DFT results

HISS gives the (110) surface of Nb3Au2 [I4/mmm] (9.5 Å film) a density of states within about 0.2 eV of the Fermi level of 0.517 states/eV per atom.
DFT (PBEsol) gives a film, in (110) orientation, of Zn₅Cu₄Pd (thickness ≈ 8 Å, Cd substituted for the outermost Zn) (remark: doubtful) a density of states within about 0.2 eV of the Fermi level of 0.390 states/eV per atom.
r2SCAN+SOC predicts that the (100) Cu₅Ge surface [C2/m] (slab thickness = 15.3 Å) has a density of states within about 0.2 eV of the Fermi level of 0.263 states/eV per atom.
PBEsol+SOC gives the (110) BiInCuCo surface [Pmc2₁] (slab thickness = 6.4 Å) a density of states within about 0.2 eV of the Fermi level of 0.841 states/eV per atom, a largest spin moment on one atom of 1.143 μB and a largest orbital moment on one atom, in size of 0.118 μB.
DFT (PBEsol) gives the (001) Fe₅Mn₂ surface [P1̄] (slab thickness = 12.3 Å) a density of states within about 0.2 eV of the Fermi level of 1.214 states/eV per atom and a largest spin moment on one atom of 3.616 μB.
r2SCAN+D3(BJ)+SOC predicts that VZrS₂Se₂ [P2/m] has a density of states within about 0.2 eV of the Fermi level of 0.329 states/eV per atom, a largest spin moment on one atom of 1.333 μB and a largest orbital moment on one atom, in size of 0.019 μB.
HSEsol predicts that the (110) Rh₇V₃ surface [C2/m] (slab thickness = 14.5 Å) has a density of states within about 0.2 eV of the Fermi level of 0.557 states/eV per atom.
r2SCAN+D3(BJ) gives the (010) Mo₃Nb₂Ti surface [Amm2] (slab thickness = 9.1 Å) a density of states within about 0.2 eV of the Fermi level of 0.970 states/eV per atom.
HSE06 hybrid DFT predicts that Ni₂PtTi₂ [P4/mbm] has a density of states within about 0.2 eV of the Fermi level of 0.330 states/eV per atom.
DFT (PBEsol) gives the (110) GaFeMn₂ surface [F4̄3m] (slab thickness = 6.0 Å) (remark: doubtful) a density of states within about 0.2 eV of the Fermi level of 1.000 states/eV per atom and a spin polarisation near the Fermi level of -23.34 %.
r2SCAN meta-GGA predicts that the (100) Rh₅Ti surface [Cmmm] (slab thickness = 3.8 Å) has a density of states within about 0.2 eV of the Fermi level of 1.690 states/eV per atom.
HISS predicts that the (010) ZnTiZr₄ surface [Cmmm] (slab thickness = 12.9 Å) has a density of states within about 0.2 eV of the Fermi level of 1.076 states/eV per atom.
WC predicts that an ultrathin sheet of VSiTe [P4/nmm] (3-layer) has a density of states within about 0.2 eV of the Fermi level of 0.653 states/eV per atom.
BEEF-vdW predicts that the (100) NiIr₂O₆ surface [P4₂/mnm] (slab thickness = 6.6 Å) has a density of states within about 0.2 eV of the Fermi level of 0.589 states/eV per atom, a spin polarisation near the Fermi level of -11.96 % and a largest spin moment on one atom of 1.081 μB.
r2SCAN+SOC predicts that Sn₂Ag₂La [I4/mmm] has a density of states within about 0.2 eV of the Fermi level of 0.254 states/eV per atom.
DFT (PBEsol) gives the (10-10) surface of ZrNi2Sn [P63/mmc] (11.0 Å film) a density of states within about 0.2 eV of the Fermi level of 0.793 states/eV per atom.